DFT results

With PBEsol on r2SCAN geometries, we obtain for an O vacancy (2.0 Å into the amorphous HfO2 from the electrode's outer plane; nearest its centre are N at 0.1 Å, Ta at 1.9 Å and Hf at 2.1 Å) in a stack of TaN(001)/a-HfO₂/TaN(001) (+4.8 O/nm²) (remark: atoms' shifts narrowly missed their lab check; one small model of the interface; the stack has a lower, rebuilt form; includes a wider rearrangement of the stack; atoms move off their sites) an initial-state Hf 4f binding-energy shift caused by the defect (one atom 3.0 Å from the defect's centre, the higher in value of 2 sorts there) of 0.17 eV, an initial-state N 1s binding-energy shift caused by the defect (one atom 3.2 Å from the defect's centre) of 0.16 eV, an initial-state O 1s binding-energy shift caused by the defect (one atom 3.3 Å from the defect's centre) of -0.05 eV, an initial-state N 1s binding-energy shift caused by the defect (one atom 3.4 Å from the defect's centre) of 0.12 eV and an initial-state Ta 4f binding-energy shift caused by the defect (one atom 3.5 Å from the defect's centre) of -0.05 eV. With PBEsol on HSE06 geometries, we obtain for an O vacancy (charge +2; 2.0 Å into the amorphous HfO2 from the interface; nearest its centre are O at 2.2 Å, O at 2.2 Å and Hf at 2.3 Å) in a stack of amorphous HfO2 on amorphous InGa3Zn2O8 (remark: atoms' shifts narrowly missed their lab check; one small model of the interface) an initial-state Hf 4f binding-energy shift caused by the defect (one atom 3.4 Å from the defect's centre) of 0.15 eV, an initial-state O 1s binding-energy shift caused by the defect (one atom 3.5 Å from the defect's centre) of 0.49 eV, an initial-state O 1s binding-energy shift caused by the defect (one atom 3.7 Å from the defect's centre) of 0.13 eV, an initial-state O 1s binding-energy shift caused by the defect (one atom 3.8 Å from the defect's centre) of 0.40 eV and an initial-state Ga 2p binding-energy shift caused by the defect (one atom 3.9 Å from the defect's centre) of 0.41 eV. With PBEsol on HSE06 geometries, we obtain for an O vacancy with added 2 F (charge +2; 0.3 Å into the orthorhombic Hf0.5Zr0.5O2 from the interface; nearest its centre are F at 1.3 Å, Hf at 1.3 Å and O at 1.7 Å) in a stack of layer of (100)-oriented o-Hf₀.₅Zr₀.₅O₂ with an amorphous SiO₂ underlayer (remark: atoms' shifts narrowly missed their lab check; one small model of the interface; the alloy is an ordered stand-in; the defect has rebonded away from its first site) an initial-state Hf 4f binding-energy shift caused by the defect (one atom 1.3 Å from the defect's centre) of 1.34 eV, an initial-state O 1s binding-energy shift caused by the defect (one atom 1.7 Å from the defect's centre) of 0.59 eV, an initial-state O 1s binding-energy shift caused by the defect (one atom 2.2 Å from the defect's centre) of 3.06 eV, an initial-state O 1s binding-energy shift caused by the defect (one atom 2.5 Å from the defect's centre) of 2.97 eV, an initial-state Si 2p binding-energy shift caused by the defect (one atom 2.6 Å from the defect's centre) of 1.33 eV and an initial-state O 1s binding-energy shift caused by the defect (one atom 2.7 Å from the defect's centre) of 0.64 eV. With PBEsol on HSE06+D3(BJ) geometries, we obtain for an O vacancy (charge 0; 4.2 Å into the amorphous HfO2 from the interface; nearest its centre are Hf at 2.0 Å, O at 2.1 Å and Hf at 2.1 Å) in a stack of amorphous HfO₂ film on a monolayer of WS₂ (remark: atoms' shifts narrowly missed their lab check; one small model of the interface) an initial-state Hf 4f binding-energy shift caused by the defect (one atom 2.0 Å from the defect's centre) of 0.15 eV, an initial-state O 1s binding-energy shift caused by the defect (one atom 2.1 Å from the defect's centre) of 0.42 eV, an initial-state Hf 4f binding-energy shift caused by the defect (one atom 2.1 Å from the defect's centre) of -0.18 eV, an initial-state Hf 4f binding-energy shift caused by the defect (one atom 2.3 Å from the defect's centre) of 0.05 eV, an initial-state O 1s binding-energy shift caused by the defect (one atom 2.4 Å from the defect's centre) of 0.25 eV and an initial-state O 1s binding-energy shift caused by the defect (one atom 2.9 Å from the defect's centre) of 0.08 eV. Calculations on an O vacancy (charge 0; 3.5 Å into the amorphous HfO2 from the SiO2/HfO2 interface nearest the channel's upper face; nearest its centre are Hf at 2.0 Å, Hf at 2.1 Å and O at 2.1 Å) in a stack of Si(110)/SiO₂/HfO₂ stack with PBEsol on HSE06 geometries (remark: atoms' shifts narrowly missed their lab check; one small model of the interface) yield an initial-state Hf 4f binding-energy shift caused by the defect (one atom 2.0 Å from the defect's centre) of -0.10 eV, an initial-state Hf 4f binding-energy shift caused by the defect (one atom 2.1 Å from the defect's centre) of -0.04 eV, an initial-state O 1s binding-energy shift caused by the defect (one atom 2.1 Å from the defect's centre) of 0.32 eV, an initial-state Hf 4f binding-energy shift caused by the defect (one atom 2.6 Å from the defect's centre) of -0.14 eV, an initial-state O 1s binding-energy shift caused by the defect (one atom 2.7 Å from the defect's centre) of 0.06 eV and an initial-state O 1s binding-energy shift caused by the defect (one atom 2.8 Å from the defect's centre) of 0.06 eV. With PBEsol on HSE06 geometries, we obtain for an O vacancy with added S (charge +2; 2.6 Å into the amorphous HfO2 from the interface; nearest its centre are S at 0.0 Å, O at 1.6 Å and In at 2.7 Å) in a stack of amorphous HfO2 on amorphous In2O3 (remark: atoms' shifts narrowly missed their lab check; one small model of the interface; includes a wider rearrangement of the stack) an initial-state Hf 4f binding-energy shift caused by the defect (one atom 3.2 Å from the defect's centre) of 0.45 eV, an initial-state Hf 4f binding-energy shift caused by the defect (one atom 3.3 Å from the defect's centre) of 0.33 eV, an initial-state O 1s binding-energy shift caused by the defect (one atom 3.4 Å from the defect's centre, the lower in value of 2 sorts there) of 0.11 eV and an initial-state O 1s binding-energy shift caused by the defect (one atom 3.4 Å from the defect's centre, the higher in value of 2 sorts there) of 0.62 eV.